First-principles data

calcium platinum gallium nitride (Ca2PtGaN) (P4/mmm, #123); PET-OMat-S (machine-learned potential); G_VRH 20.89 GPa; Young's modulus E in the Hill approximation 56.16 GPa; c11 87.25 GPa; c12 6.29 GPa; c13 68.84 GPa; c33 229.5 GPa
Nb-Pd compound Nb4Pd (C2/m, #12); PBEsol; lowest zone-center optical phonon frequency (negative if imaginary) 79.48 cm⁻¹
lanthanum cobalt boride (LaCo2B2) (I4/mmm, #139), at 12 GPa; PBEsol; average volume per atom 12 Å3/atom
Hf-Sc-Ta-Ga compound HfSc3Ta4Ga4 (I4mm, #107); WC (remark: doubtful: it includes the strain energy of another functional's geometry); E_f -0.4 eV atom⁻¹
TiCuGeSi (P4/nmm, #129); HSE06; c33 209.2 GPa; c44 104.5 GPa; isotropic Poisson ratio (VRH) 0.232; longitudinal sound speed in the polycrystalline material 6.392 km/s; shear sound speed (polycrystalline) 3.776 km/s; Debye temperature ΘD from the average sound velocity 513.6 K
LaZnAl2Ge (Fmm2); PBEsol; average volume per atom 19 Å3/atom
rocksaline MgMoN2, +2% uniaxial strain along [0001]; LDA; calculated energy band gap 0.8 eV
Ga5AlAs4Sb2 (Pmm2); HSE06; calculated energy band gap 0.8 eV
VSn2S2Se4 (P3m1, #156); rev-vdW-DF2; N(E) within ~0.2 eV of EF 0.502 states/eV per atom; spin polarization near EF 72.41 %; largest local spin magnetic moment μ_spin 1.415 μB
InB3N3As (R3m, #160); PBEsol (remark: doubtful: the cell is unstable against strain in DFT); c11 -93.39 GPa; c12 438.6 GPa; c13 155.3 GPa; c33 248.2 GPa; c44 43.64 GPa
Ca-Ag-In compound CaAg2In (Fm-3m, #225); PBEsol; average volume per atom 21 Å3/atom
CaCN2 (P63/mmc, #194); PBEsol; calculated energy band gap 3.5 eV